DFT results

At the rev-vdW-DF2 level, SiH2Cl2 adsorbed on Si-terminated C54-TiSi2(111) precovered with 5.9 I per nm² (1.36 nm² cell) (remark: the surface itself rearranges; the layer rearranges into a lower form than its reference) shows an intra-adsorbate Cl–Si bond length of 2.06 Å and a max. Si-H bond length (adsorbate) of 1.49 Å.